Calculations on a Ga atom (neighbours O at 1.78, 1.86 and 1.89 Å; H at 1.53 Å; nearest metal Zn at 3.21 Å; 1.53 Å from the defect) at an O vacancy holding one H (charge -1; as H on metal; the missing O was bonded to 3 Ga; nearest metals Ga at 1.6 Å, Ga at 1.7 Å, Ga at 2.1 Å, Ga at 3.4 Å and Ga at 3.5 Å) in amorphous In-Ga-Zn oxide (In:Ga:Zn = 1:4:1) with r2SCAN ΔSCF (remark: not checked against measurements; a learned potential made the glass; metals trap two of the electrons, and in HSE06 such forms are almost never as stable as charge +1; without the cell's charged background, about 0.2 eV higher per unit of positive charge) yield a Ga 2p core-level shift (CLS) from the mean Ga binding energy in the pristine film of -0.51 eV. With HSE06 ΔSCF on r2SCAN geometries, we obtain for a Ga atom (neighbours O at 1.80, 1.85, 1.87 and 1.93 Å; nearest metal In at 3.11 Å; 2.45 Å from the defect) at interstitial H (charge +1; as a hydroxyl; nearest metals Ga at 2.4 Å, Zn at 2.7 Å, In at 2.7 Å, Ga at 2.8 Å and In at 3.2 Å) in amorphous In-Ga-Zn oxide (In:Ga:Zn = 3:2:1) (remark: not checked against measurements; a learned potential made the glass; without the cell's charged background, about 0.2 eV higher per unit of positive charge) a Ga 2p core-level shift (CLS) from the mean Ga binding energy in the pristine film of 0.44 eV. Calculations on a Ga atom (neighbours O at 1.90, 2.00, 2.03, 2.09 and 2.17 Å; H at 1.72 Å; nearest metal In at 2.93 Å; 1.72 Å from the defect) at interstitial H (charge -1; as H on metal; nearest metals Ga at 1.7 Å, Zn at 2.2 Å, In at 2.2 Å, Zn at 2.8 Å and In at 3.1 Å) in a-In–Ga–Zn–O with cation ratio In:Ga:Zn = 1:1:2 with HSE06 ΔSCF on r2SCAN geometries (remark: not checked against measurements; a learned potential made the glass; usually not the lowest form at this charge; without the cell's charged background, about 0.2 eV higher per unit of positive charge) yield a Ga 2p core-level shift (CLS) from the mean Ga binding energy in the pristine film of -0.12 eV. Calculations on a Ga atom (bonded to 4 N at 1.89 to 2.33 Å and 1 H at 1.94 Å; bonded to the added H; 4.3 Å into the Al0.25Ga0.75N from the interface at the N face (000-1) of GaN) at interstitial H (charge +1; 2.3 Å into the Al0.25Ga0.75N from the interface at the N face (000-1) of GaN) in a stack of pseudomorphic Al0.25Ga0.75N on GaN(0001) with HSE06 ΔSCF (remark: atoms' shifts narrowly missed their lab check; one small model of the interface; the alloy is an ordered stand-in) yield a change in the same atom's Ga 2p binding energy on introducing the defect of 1.13 eV. With HSE06 ΔSCF, we obtain for a Ga atom (bonded to 2 N at 1.89 to 1.94 Å and 1 Ga at 2.46 Å; 2.8 Å from the defect's centre; 1.9 Å into the GaN from the interface) at an N vacancy with added 2 H (charge +3; 0.3 Å into the amorphous SiO2 from the interface) in a stack of SiO2 layer on the (1-100) surface of GaN (remark: atoms' shifts narrowly missed their lab check; one small model of the interface; atoms move off their sites; the passivant doesn't stay bonded at the defect; a lower structure may be missing) a Ga 2p XPS peak shift towards higher binding energy from the mean peak position inside defect-free GaN of 1.66 eV. With HSE06 ΔSCF, we obtain for a Ga atom (bonded to 5 O at 1.90 to 2.08 Å; 2.1 Å from the defect's centre; 7.0 Å into the β-Ga2O3 from the other interface) at an O vacancy (charge 0; 6.0 Å into the β-Ga2O3 from the interface) in a stack of amorphous Al2O3 on the (-201) surface of β-Ga2O3 (remark: atoms' shifts narrowly missed their lab check; one small model of the interface; the glass has partly ordered) a change in the same atom's Ga 2p binding energy on introducing the defect of 0.05 eV. With HSE06 ΔSCF on r2SCAN geometries, we obtain for a Ga atom (with a share of the trapped electrons; neighbours O at 1.94, 1.96 and 1.98 Å; nearest metal Ga at 2.87 Å; 1.65 Å from the defect) at an O vacancy (charge 0; the missing O was bonded to 3 Ga; nearest metals Ga at 1.6 Å, Ga at 1.7 Å, Ga at 2.1 Å, Zn at 2.8 Å and Ga at 3.0 Å) in amorphous Ga-Zn-O with Ga:Zn = 5:1 (remark: not checked against measurements; a learned potential made the glass) a Ga 2p core-level shift (CLS) from the mean Ga binding energy in the pristine film of -0.82 eV. Calculations on a Ga atom (bonded to 3 O at 1.80 to 1.82 Å and 1 S at 2.25 Å; bonded to the added S; 1.0 Å into the amorphous InGaZnO4 from the interface) at an O vacancy with added S (charge 0; 1.6 Å into the amorphous InGaZnO4 from the interface) in a stack of bilayer of a-Al2O3 on top of a-InGaZnO4 with HSE06 ΔSCF (remark: atoms' shifts narrowly missed their lab check; one small model of the interface) yield a Ga 2p chemical shift from the average binding energy in the bulk-like region of the amorphous InGaZnO4 in the absence of the defect of -0.37 eV.